Calculated properties

According to DFT-LDA, Ca₂HgSSe₂ in Cmc2₁, orthorhombic has a CBM effective mass of 0.32 m_e.
According to SG4, Mg2CdHgSSe3 in Amm2 has a CBM effective mass of 0.12 m_e.
At the HSE06 hybrid DFT level, ordered Rb₀.₇₅K₀.₂₅H in Pm-3m, cubic shows a CBM effective mass of 0.51 m_e.
According to MVS, ordered Mg₀.₄Cd₀.₄Zn₀.₂S in I-4m2, tetragonal has a CBM effective mass of 0.26 m_e.